DFT results

RPBE on rescaled r2SCAN geometries gives one O atom captured by the Si monovacancy in RuSi (Pm-3m) (remark: not checked against measurements) a common logarithm of the vacancy content per matrix atom that puts half of the O in O–vacancy complexes at 100 °C of -13.4, a common logarithm of the vacancy content per matrix atom that puts half of the O in O–vacancy complexes at 400 °C of -7.4 and a common logarithm of the vacancy content per matrix atom that puts half of the O in O–vacancy complexes at 800 °C of -4.6.

PBEsol on rescaled r2SCAN geometries predicts that O trapped at a vacancy of Al in CuAl2 (I4/mcm) (remark: not checked against measurements) has a common logarithm of the vacancy content per matrix atom that puts half of the O in O–vacancy complexes at 100 °C of -4.6, a common logarithm of the vacancy content per matrix atom that puts half of the O in O–vacancy complexes at 400 °C of -2.9 and a common logarithm of the vacancy content per matrix atom that puts half of the O in O–vacancy complexes at 800 °C of -2.1.

r²SCAN predicts that one O atom captured by the Pd monovacancy in Pd<sub>2</sub>Si (P-62m) (energetically preferred site on the Pd sublattice) (remark: not checked against measurements; the whole cell distorts, so it may depend much on the cell's size) has a common logarithm of the vacancy content per matrix atom that puts half of the O in O–vacancy complexes at 100 °C of -15.1, a common logarithm of the vacancy content per matrix atom that puts half of the O in O–vacancy complexes at 400 °C of -8.3 and a common logarithm of the vacancy content per matrix atom that puts half of the O in O–vacancy complexes at 800 °C of -5.1.

r²SCAN gives O trapped at a vacancy of Al in NiAl (Pm-3m) (remark: not checked against measurements; the lone vacancy reconstructs, with one Ni atom moved from its own site to a site of Al) a common logarithm of the vacancy content per matrix atom that puts half of the O in O–vacancy complexes at 100 °C of -20.5, a common logarithm of the vacancy content per matrix atom that puts half of the O in O–vacancy complexes at 400 °C of -11.0 and a common logarithm of the vacancy content per matrix atom that puts half of the O in O–vacancy complexes at 800 °C of -6.6.

r2SCAN+rVV10 on rescaled r2SCAN geometries gives one O atom captured by the Ti monovacancy in TiAl<sub>3</sub> (I4/mmm) (remark: not checked against measurements) a common logarithm of the vacancy content per matrix atom that puts half of the O in O–vacancy complexes at 100 °C of -14.9, a common logarithm of the vacancy content per matrix atom that puts half of the O in O–vacancy complexes at 400 °C of -8.4 and a common logarithm of the vacancy content per matrix atom that puts half of the O in O–vacancy complexes at 800 °C of -5.5.

r²SCAN gives one O atom captured by the Si monovacancy in IrSi (Pnma) (remark: not checked against measurements) a common logarithm of the vacancy content per matrix atom that puts half of the O in O–vacancy complexes at 100 °C of -16.8, a common logarithm of the vacancy content per matrix atom that puts half of the O in O–vacancy complexes at 400 °C of -9.4 and a common logarithm of the vacancy content per matrix atom that puts half of the O in O–vacancy complexes at 800 °C of -6.0.

r²SCAN predicts that one oxygen atom captured by a single vacancy in Nb (Im-3m) (remark: not checked against measurements) has a common logarithm of the vacancy content per matrix atom that puts half of the O in O–vacancy complexes at 100 °C of -10.5, a common logarithm of the vacancy content per matrix atom that puts half of the O in O–vacancy complexes at 400 °C of -5.9 and a common logarithm of the vacancy content per matrix atom that puts half of the O in O–vacancy complexes at 800 °C of -3.8.

PBEsol on rescaled r2SCAN geometries gives one O atom captured by the C monovacancy in WC (P-6m2) (remark: not checked against measurements) a common logarithm of the vacancy content per matrix atom that puts half of the O in O–vacancy complexes at 100 °C of -90.7, a common logarithm of the vacancy content per matrix atom that puts half of the O in O–vacancy complexes at 400 °C of -50.6 and a common logarithm of the vacancy content per matrix atom that puts half of the O in O–vacancy complexes at 800 °C of -32.0.

r2SCAN+rVV10 on rescaled r2SCAN geometries gives one oxygen atom captured by a single vacancy in Mo (Im-3m) (remark: not checked against measurements) a common logarithm of the vacancy content per matrix atom that puts half of the O in O–vacancy complexes at 100 °C of -37.2, a common logarithm of the vacancy content per matrix atom that puts half of the O in O–vacancy complexes at 400 °C of -20.3 and a common logarithm of the vacancy content per matrix atom that puts half of the O in O–vacancy complexes at 800 °C of -12.5.

r2SCAN+rVV10 on rescaled r2SCAN geometries predicts that one O atom captured by the N monovacancy in TiN (Fm-3m) (remark: not checked against measurements) has a common logarithm of the vacancy content per matrix atom that puts half of the O in O–vacancy complexes at 100 °C of -92.3, a common logarithm of the vacancy content per matrix atom that puts half of the O in O–vacancy complexes at 400 °C of -51.5 and a common logarithm of the vacancy content per matrix atom that puts half of the O in O–vacancy complexes at 800 °C of -32.6.

RPBE on rescaled r2SCAN geometries gives one O atom captured by the Al monovacancy in CoAl (Pm-3m) (remark: not checked against measurements; run without spin, though r2SCAN would give the crystal moments; run without spin, though it lies lower with spin) a common logarithm of the vacancy content per matrix atom that puts half of the O in O–vacancy complexes at 100 °C of -25.2, a common logarithm of the vacancy content per matrix atom that puts half of the O in O–vacancy complexes at 400 °C of -14.3 and a common logarithm of the vacancy content per matrix atom that puts half of the O in O–vacancy complexes at 800 °C of -9.3.

r²SCAN gives O trapped at a vacancy of Al in Ni2Al3 (P-3m1) (the lowest of the inequivalent Al sites) (remark: not checked against measurements; includes the vacancy's move to another kind of site) a common logarithm of the vacancy content per matrix atom that puts half of the O in O–vacancy complexes at 100 °C of -10.7, a common logarithm of the vacancy content per matrix atom that puts half of the O in O–vacancy complexes at 400 °C of -6.0 and a common logarithm of the vacancy content per matrix atom that puts half of the O in O–vacancy complexes at 800 °C of -3.9.